Simulation summary

According to DFT-HSE06, Cu2SiSe3 (Cc) ((010)-plane biaxial strain: +0.75%) has a theoretical direct band gap of 1.382 eV.